crystal & space group & case & theory & remark & result & measured \\
\hline
MgSc$_3$Ni$_2$ & No. 123 & - & DFT-HSE06 & - & density of electronic states g(E) within roughly 0.2 eV on either side of the Fermi level 0.477 states/eV per atom & - \\
VMnIrRh & Pmmm & +1.5% biaxial strain in the (001) plane & DFT-r2SCAN & doubtful & density of electronic states g(E) within roughly 0.2 eV on either side of the Fermi level 0.961 states/eV per atom; average v$_F$ 3.494 10⁵ m/s; DOS spin polarization near E$_F$ -24.99 %; largest single-site spin moment (m$_{max}$) 3.466 μB; orbital contribution to the magnetic moment of the most magnetic element 0.026 μB; strain energy per atom 5.955 meV per atom & - \\
SmTi$_2$AlN & No. 123 & under 3 GPa & DFT-PBEsol & - & density of electronic states g(E) within roughly 0.2 eV on either side of the Fermi level 1.807 states/eV per atom; DOS spin polarization near E$_F$ 58.24 %; largest single-site spin moment (m$_{max}$) 5.257 μB & - \\
Mn$_3$Ge & No. 221 & under uniaxial strain of +3% in the [001] direction & DFT-PBEsol & - & density of electronic states g(E) within roughly 0.2 eV on either side of the Fermi level 1.111 states/eV per atom; average v$_F$ 1.917 10⁵ m/s; DOS spin polarization near E$_F$ 56.29 %; largest single-site spin moment (m$_{max}$) 1.713 μB; E$_{MCA}$ (positive: easy axis, negative: easy plane) -0.058 meV per atom; K$_u$ -0.794 MJ/m³ & unstrained Mn3Ge (D0_22, I4/mmm): magnetic anisotropy constant 0.91 MJ/m³ (298 K); unstrained Mn3Ge (hexagonal, P63/mmc): ordered moment 2 μB (for Mn, neutron diffraction) \\
BaPd$_2$Ga & No. 166 & (0001)-plane biaxial strain: -1% & rev-vdW-DF2 & - & density of electronic states g(E) within roughly 0.2 eV on either side of the Fermi level 0.472 states/eV per atom; average v$_F$ 5.098 10⁵ m/s & - \\
Sc$_2$AuIn & No. 123 & - & optB88-vdW & - & density of electronic states g(E) within roughly 0.2 eV on either side of the Fermi level 0.778 states/eV per atom; average v$_F$ 3.397 10⁵ m/s & - \\
TaTi$_3$Si$_2$ & No. 42 & - & r2SCAN-L & - & density of electronic states g(E) within roughly 0.2 eV on either side of the Fermi level 0.546 states/eV per atom & - \\
Y2Cr2C3 & C2/m & +2% biaxial strain in the (001) plane & DFT-r2SCAN & - & density of electronic states g(E) within roughly 0.2 eV on either side of the Fermi level 0.643 states/eV per atom; strain energy per atom 8.817 meV per atom; average in-plane stress (tensile positive) 5.078 GPa & - \\